First-principles data

the isolated neutral Se–Bi diatomic system (lowest state found, referenced to the free atoms) was studied in scalar-relativistic r2SCAN (remark: not checked against measurements; lacks spin-orbit coupling, which matters here), where its interaction energy (1.8 Å apart) equals 5.684 eV, its interaction energy (2 Å apart) equals -0.049 eV and its interaction energy (2.2 Å apart) equals -2.341 eV.
The band of the O-H stretch of OH bonded to three Mg (6 modes per cell) at the reacting site before the step O-H* + HfCl4 → O-HfCl3* + HCl on hydroxylated MgO(111), with 13.1 bridging OH per nm² (0.9 nm² supercell) was studied in rev-vdW-DF2 (remark: not checked against measurements), where its infrared intensity (per cell, field normal to the surface) equals 9.2 km/mol.
wurtzite AlN with Hf on 6.25% of the cation sites and compensating vacancies on 2.08% of the cation sites ((0001) film at -1% biaxial strain, one quasi-random Al44Hf3N48 cell) was studied in r2SCAN+rVV10, where its density equals 3.943 g/cm³, its effective polar phonon frequency (perpendicular to c) equals 662 cm-1 and its effective polar phonon frequency (along c) equals 595 cm-1.
A Ga atom (bonded to 6 O at 1.85 to 2.31 Å) in low-density amorphous InGaZnO4 (5.53 g/cm³) (quenched, defect-free, sample ID 7) was studied in LAK on r2SCAN geometries (remark: such values missed their lab check; a learned potential made the glass; the sign means little, as η is near 1), where its quadrupole coupling C_Q of ⁷¹Ga equals 30.4 MHz.
Within DFT-r2SCAN, an O atom (bonded to 3 Hf at 2.04 to 2.08 Å; 3.8 Å into the monoclinic HfO2(010) from the electrode's outer plane) in a stack of monoclinic HfO2(010) between Pt(111) electrodes (remark: one small model of the interface) is found to have a Bader charge of O (ground state) of -1.32 e and a gain of electrons on the atom with a core hole (in the bands within about 1 eV of the Fermi level) of 0.00.
The removal of one surface atom as H2O(g) on initially bare C-type (bixbyite) In2O3(111) after HF adsorption to a surface coverage of 5.1 per square nanometer (surface unit cell of 1.78 nm²) was studied in HSE06//r2SCAN+rVV10 (remark: not checked against measurements; a rebuilt layer, which a real surface needn't reach; an upper bound), where its removal energy (at the easiest site found, with any ligands taken from the surface) equals 0.89 eV.
substrate-free 1L 2H-WSe2 with one I adatom was studied in dielectric-dependent range-separated hybrid r2SCAN (remark: such values missed their lab check), where its transition level above valence band (+1/0) equals -0.02 eV, its transition level below conduction band (+1/0) equals 2.60 eV, its transition level relative to the vacuum level (+1/0) equals -5.79 eV, its transition level above valence band (0/-1) equals 1.35 eV, its transition level below conduction band (0/-1) equals 1.23 eV and its transition level relative to the vacuum level (0/-1) equals -4.42 eV.
F migration by the interstitial mechanism in Mo3Al (Pm-3n) was studied in r2SCAN+rVV10 on rescaled r2SCAN geometries (remark: not checked against measurements), where its migration barrier for diffusion in three dimensions (without zero-point energy) equals 0.41 eV and its migration barrier for diffusion in three dimensions (with zero-point energy from r2SCAN) equals 0.39 eV.
Within ωB97M-V//ωB97X-D3(BJ), the gas-phase reaction MoOCl4 + Si(CH3)(OSiH3)3 → MoO(CH3)Cl3 + SiCl(OSiH3)3 (second reactant: a molecular model of a methyl; surface modeled: a low-k organosilicate) is found to have a Eckart tunneling factor at the highest transition state (100 °C) of 1, a Eckart tunneling factor at the highest transition state (200 °C) of 1, a Eckart tunneling factor at the highest transition state (300 °C) of 1 and a Eckart tunneling factor at the highest transition state (400 °C) of 1.
The reaction Mo(cht)(CO)3 → Mo(cht)(CO)2* + CO (Mo(cht)(CO)3 = tricarbonyl(cycloheptatriene)molybdenum) at a full inhibitor layer of ethanol (bound by EtOH + OH* → C2H5O* + H2O; 5.4 per nm²), less one molecule per cell, on amorphous Al2O3 with 7.2×10¹⁴ OH/cm² (1.11 nm² surface unit cell) was studied in ωB97M-V//r2SCAN+rVV10 (remark: not checked against measurements; from a constrained structure, not a true saddle; one patch of a glass that a learned potential made; the slab has a lower form), where its transition-state energy (relative to the separated reactants) equals 1.95 eV, its activation barrier (from the adsorbed state) equals 2.97 eV and its shift of the transition-state energy by the inhibitor (inhibited less uninhibited surface, each at its best site) equals 1.77 eV.
Within HSE06 + Boltzmann transport with a constant mean free path, orthorhombic La2Zn3Ge6 (Cmcm, #63) (at the r2SCAN equilibrium geometry, lattice constants ordered c < a < b) (remark: the same calculation in r2SCAN missed its lab check; so anisotropic that a polycrystal's value can lie far from the mean) is found to have an apparent carrier density from the size of the mean Hall coefficient at 295 K of 0.576 ×10²² cm⁻³ and a Hall mobility at 295 K per nm of mean free path of 2.31 cm²/(V s).
Within r2SCAN+rVV10, the etch step (*O)SiF3 + NH3(g) → *OH + SiF3(NH2)(g) (NH3 breaking the last Si-O back bond; once the site has reacted with 2 HF) on amorphous SiO2 with a surface OH concentration of 4.1 × 10¹⁴ cm⁻² (at the silicon atom originally bound to fluorine at 1.56, 1.57 and 1.57 Å and to oxygen at 1.60 Å, with the 1.60 Å bond being cleaved, 1.45 nm² slab model) (remark: one patch of a glass that a learned potential made; one site of one small amorphous model; the surface is metastable, as it has a lower form; charges from the smooth valence density) is found to have a Bader charge of the reacting Si atom at the transition state of 3.25 e, a Bader charge of the reacting O atom at the transition state of -1.53 e, a Bader charge of the reacting N atom at the transition state of -1.68 e and a Bader charge of the reacting H atom at the transition state of 0.57 e.
tetragonal P42/nmc ZrO2 with Sb substituting 18.8% of the cation sites and charge-compensating vacancies on 4.69% of the O sites (stress-free, Zr26Sb6O61 SQS supercell, one configuration) was studied in DFT-HSE06 (remark: not checked against measurements; the tetragonal cell is distorted, and is tetragonal only on average), where its shortest edge of the pseudocubic cell equals 5.142 Å, its middle edge of the pseudocubic cell equals 5.146 Å and its longest edge of the pseudocubic cell equals 5.246 Å.
An O atom (bonded to 2 Ga and 1 Zn; 3.79 Å from the defect) at an O vacancy holding one H (charge -1; as H on metal; the missing O was bonded to 2 Ga and 1 Zn; nearest metals Ga at 1.4 Å, Zn at 1.5 Å, Ga at 2.1 Å, Zn at 3.1 Å and Ga at 3.3 Å) in amorphous Ga-Zn oxide (Ga:Zn = 2:1) was studied in LAK on r2SCAN geometries (remark: such values missed their lab check; a learned potential made the glass; metals trap two of the electrons, and in HSE06 such forms are almost never as stable as charge +1), where its quadrupole coupling C_Q of ¹⁷O equals 3.07 MHz.
Within LAK on r2SCAN geometries, an In atom (neighbours O at 2.09, 2.18, 2.20, 2.20 and 2.22 Å; nearest metal Zn at 3.05 Å; 4.85 Å from the defect) at an O vacancy (charge +1; the missing O was bonded to 2 In and 2 Zn; nearest metals Zn at 1.8 Å, Zn at 1.9 Å, In at 2.2 Å, In at 2.6 Å and Ga at 3.3 Å) in amorphous InGaZnO_x (In/Ga/Zn molar ratio 2/1/2) (remark: not checked against measurements; a learned potential made the glass; it may ionize in a larger cell; the isotropic part lacks core polarization; this form is never the stable one in HSE06) is found to have an isotropic ¹¹⁵In hyperfine coupling of 67.1 MHz, a principal ¹¹⁵In hyperfine value (smallest in size) of 66.4 MHz, a principal ¹¹⁵In hyperfine value (middle in size) of 66.7 MHz and a principal ¹¹⁵In hyperfine value (largest in size) of 68.2 MHz.
InP (F-43m) (in tension along [221], other stresses relaxed) was studied in DFT-r2SCAN, where its volume change (at 1% tensile strain) equals 0.5 %, its volume change (at 2.5% tensile strain) equals 1.2 %, its volume change (at 5% tensile strain) equals 2.5 %, its volume change (at 7.5% tensile strain) equals 3.6 %, its volume change (at 10% tensile strain) equals 4.8 % and its volume change (at 12.5% tensile strain) equals 5.8 %.